Calculated properties

Crystal; Space group; System; Method; Remark; Result
surface reaction CCCHC(O)CO_ads → CCCHCO_ads + CO_ads over Rh(100); -; -; rev-vdW-DF2; -; "length of the breaking C-C bond at the TS 1.79 Å; transition-state imaginary-mode wavenumber with immobile slab atoms, sign dropped 393 cm-1; net Bader charge of the adsorbate at the transition state -0.91 e; change in forward activation energy on including zero-point energy -0.05 eV"
germanium-I; -; Cu_Ge, at the measured lattice, charge -1, spin 1, about C3v symmetry, nucleus: Ge with 1 Cu at 2.31 Å and 3 Ge at 2.45 Å, 2.31 Å from the atom with the most spin; PBEsol on HSE06 geometries; "the ground state is unsure; probably depends on the cell's size; sensitive to the k-mesh"; atomic spin population (Voronoi partitioning) 0.013 electrons
beta-gallia; C2/m, no. 12; nearest-neighbor Zr_Ga–O_i pair, charge -1, on the Ga site with 6 O at 1.94 to 2.07 Å, atom: Zr with 7 O at 2.04 to 2.33 Å, part of the defect; DFT-r2SCAN; -; QTAIM atomic charge of Zr in the ground state 2.61 e
clean Ir(111); -; "Cl atom (in Cl4Mo; bonded to Mo) of the adsorbed product of the step MoCl5 → MoCl4* + Cl*, surface coverage 0.98 nm⁻²"; r²SCAN+rVV10; the product may have lower forms; "chlorine–molybdenum bond length 2.28 Å; Δz above the uppermost heavy atom of the adsorbate-free surface 3.8 Å"
(110)-oriented W surface carrying 50% of a monolayer of O in threefold hollows with 2×1 ordering; -; reaction H2 → H* + H* (dissociative adsorption), surface cell area 1.13 nm²; r²SCAN+rVV10; "this method missed its lab check on barriers; a barrierless path may exist"; "barrier height referenced to the adsorbed state 0.06 eV; E_TS relative to separated reactants 0.00 eV; reverse barrier 1.10 eV; maximum uphill energy along the reaction pathway, from any state to any later one 0.06 eV"
gas-phase formation of Ta(OOH)Br4 and HBr from TaBr5 and H2O2 by protonolysis; -; -; PBE0-D3(BJ)//ωB97X-D3(BJ); the same calculation in ωB97M-V missed its lab check on activation energies; H(TS) − H(separated reactants) at 298 K on the singlet (S = 0) surface 10.6 kJ/mol
GaMe3 adsorbed on bare 4H-SiC(11-20); -; coverage 0.93 per nm², reacted: split into GaC2H6 (on C) and CH3 (on Si), 1 Ga-C bond opened; ωB97M-V//r²SCAN+rVV10; "the same calculation in r2SCAN+rVV10 missed its lab check; other products may be lower"; reactive adsorption energy from the gas (negative if exothermic) -3.45 eV
8-formula-unit SrZrO3 perovskite supercell with 1 Sc substituted for Zr and 1 F for O; -; space group P1, fully optimized lattice, most stable atomic arrangement found; DFT-PBEsol; not checked against measurements; "wavenumber of the lowest-lying optic mode at the Brillouin-zone centre (40-atom cell, no LO–TO splitting) 73 cm-1; ω_max(Γ) (optical modes, 40-atom cell, no LO-TO splitting) 773 cm-1"
gas-phase dissociative ionization e⁻ + GeF(hmds) → Ge(hmds) + F⁺ + 2 e⁻; -; hmds: bis(trimethylsilyl)amido; B2GP-PLYP-D3(BJ)//ωB97X-D3(BJ); not checked against measurements; reaction threshold energy from thermochemistry at 0 K 22.90 eV
reaction Ni(CH2CHCH2)2* → Ni(CH2CHCH2)(CH2CHCH)* + H* on Ni-terminated δ-Ni2Si(100) (axes b < a < c) precovered with 7.6 H per nm²; -; 1.05 nm² surface supercell; optB88-vdW//rev-vdW-DF2; "the same calculation in rev-vdW-DF2 missed its lab check on clean surfaces' barriers; the layer rearranges into a higher form than its reference, and a lower one may exist; it binds differently on the clean surface"; change in apparent activation energy relative to the clean surface, both measured from the gas phase 0.66 eV
monoclinic hafnium dioxide; -; nearest-neighbor La_Hf–Zr_Hf pair, charge 0, spin 1/2, about C1 symmetry, nucleus: La with 7 O at 2.24 to 2.44 Å, part of the defect, 2.36 Å from the atom with the most spin; r²SCAN on HSE06 geometries; the isotropic part lacks core polarization; "¹³⁹La Fermi contact hyperfine coupling 144 MHz; axial component T of the ¹³⁹La A-tensor (A∥ = a_iso + 2T) 44.8 MHz"
F-43m InSb host with calcium incorporated at 3.12% of the indium lattice positions (4.5×10²⁰ cm⁻³); -; periodically arranged neutral impurities, cell dimensions from r2SCAN+rVV10 for the undoped crystal, no spin-orbit interaction; LAK on r²SCAN geometries; not checked against measurements; number of delocalised holes introduced per dopant 1
gaseous SnCl3(OCH2CF3); -; name: trichloro(2,2,2-trifluoroethoxo)tin; binary-encounter-Bethe (BEB) theory on Hartree-Fock orbitals with an ωB97M-V threshold; not checked against measurements; "Maxwellian electron-impact ionization rate coefficient at T_e = 2 eV 1.5e-16 m³/s; Maxwellian electron-impact ionization rate coefficient at T_e = 3 eV 1.8e-15 m³/s"
InAl3P4; P-43m; B on P's site, an ordered alloy; DFT-r2SCAN; -; "nearest-neighbour B–Al distance, charge state +1 2.31 Å; off-centre displacement of the B atom at charge +1 0.05 Å; nearest-neighbour B–Al distance, charge state -1 2.12 Å; off-centre displacement of the B atom at charge -1 0.09 Å"
tungsten carbide; P-6m2, no. 187; Cu randomly substituted for W, 11.8 defects per 100 lattice sites, i.e. 24% of the W sublattice; r²SCAN on PBEsol geometries; -; N(E_F) 0.30 states/(eV atom)
CHOH* → CH* + OH* on Al-terminated NiAl(100); -; -; RPBE//rev-vdW-DF2; -; energy barrier for the surface reaction from the adsorbed initial state 0.12 eV